1. Ga₂MgTe₄ in C2: HSE12 absorption edge at α = 10 μm⁻¹ 2.913 eV, optical reflectance for 589 nm light 24.82 %, index of refraction at 589 nm 2.985, extinction coefficient κ (λ = 589 nm) 0.000, index of refraction at 193 nm 2.016, extinction coefficient κ (λ = 193 nm) 2.495
2. BiAlTe in Pnma: B3PW91 absorption edge at α = 10 μm⁻¹ 2.530 eV, optical reflectance for 589 nm light 32.98 %, index of refraction at 589 nm 3.698, extinction coefficient κ (λ = 589 nm) 0.015, index of refraction at 193 nm 1.315, extinction coefficient κ (λ = 193 nm) 2.373
3. FeSr₂AsO₆ in I4/m, antiferromagnetic order between adjacent (110) planes: r²SCAN absorption edge at α = 10 μm⁻¹ 2.393 eV, optical reflectance for 589 nm light 23.08 %, index of refraction at 589 nm 2.845, extinction coefficient κ (λ = 589 nm) 0.107, index of refraction at 193 nm 1.705, extinction coefficient κ (λ = 193 nm) 0.371
4. Au₂TlPO₄ in I4̄2m, fixed KAu₂PO₄ cell: GGA-PBEsol absorption edge at α = 10 μm⁻¹ 1.859 eV, optical reflectance for 589 nm light 28.33 %, index of refraction at 589 nm 3.005, extinction coefficient κ (λ = 589 nm) 0.855, index of refraction at 193 nm 2.084, extinction coefficient κ (λ = 193 nm) 1.272
5. SnBa₃F₂ in Cmcm, external pressure of 1 GPa: GW (G₀W₀@PBEsol) absorption edge at α = 10 μm⁻¹ 1.574 eV, optical reflectance for 589 nm light 38.76 %, index of refraction at 589 nm 3.240, extinction coefficient κ (λ = 589 nm) 1.785, index of refraction at 193 nm 0.768, extinction coefficient κ (λ = 193 nm) 1.047
6. Zn5HgSe3Te3 in P3m1, at 0.5 GPa: HSE absorption edge at α = 10 μm⁻¹ 3.212 eV, optical reflectance for 589 nm light 23.34 %, index of refraction at 589 nm 2.856, extinction coefficient κ (λ = 589 nm) 0.181, index of refraction at 193 nm 2.319, extinction coefficient κ (λ = 193 nm) 2.128
7. 4H-SnS2 in P63mc, at 8 GPa: HSE06+D3(BJ) absorption edge at α = 10 μm⁻¹ 3.114 eV, optical reflectance for 589 nm light 25.10 %, index of refraction at 589 nm 3.008, extinction coefficient κ (λ = 589 nm) 0.001, index of refraction at 193 nm 3.190, extinction coefficient κ (λ = 193 nm) 2.039 [measured: SnS2 (P-3m1) at ambient pressure: refractive index = 2.85 (in the basal plane)]
8. Cd₃MgSeTe₃ in P3m1, (0001)-plane biaxial strain: -2.4%: r²SCAN absorption edge at α = 10 μm⁻¹ 2.906 eV, optical reflectance for 589 nm light 22.95 %, index of refraction at 589 nm 2.831, extinction coefficient κ (λ = 589 nm) 0.144, index of refraction at 193 nm 1.788, extinction coefficient κ (λ = 193 nm) 2.075
9. lutetium tantalate in I4₁/amd: SCAN absorption edge at α = 10 μm⁻¹ 5.827 eV, optical reflectance for 589 nm light 12.02 %, index of refraction at 589 nm 2.061, extinction coefficient κ (λ = 589 nm) 0.000, index of refraction at 193 nm 3.136, extinction coefficient κ (λ = 193 nm) 0.913
10. Sr₂Ca₂AsBiO in I4mm, (110)-plane biaxial strain: +3%: PBE0-1/3 absorption edge at α = 10 μm⁻¹ 3.499 eV, optical reflectance for 589 nm light 20.02 %, index of refraction at 589 nm 2.620, index of refraction at 193 nm 1.964, extinction coefficient κ (λ = 193 nm) 1.855
11. TaSn₂InO₆ in Fm3̄m: HSE absorption edge at α = 10 μm⁻¹ 3.399 eV, optical reflectance for 589 nm light 20.18 %, index of refraction at 589 nm 2.631, index of refraction at 193 nm 2.330, extinction coefficient κ (λ = 193 nm) 2.470
12. strontium oxide in P6₃/mmc, (112̄0) in-plane biaxial strain of +2%, no out-of-plane cell relaxation: r²SCAN absorption edge at α = 10 μm⁻¹ 4.150 eV, optical reflectance for 589 nm light 10.73 %, index of refraction at 589 nm 1.974, extinction coefficient κ (λ = 589 nm) 0.000, index of refraction at 193 nm 1.704, extinction coefficient κ (λ = 193 nm) 0.741 [measured: unstrained SrO (Fm-3m): refractive index = 1.87 (average index)]